Simulation summary

- Ba2MnTiO5 (Ima2): derived from Berry phases for the Born charges (r²SCAN+U) largest principal value of Z*(Ti) 6.03 e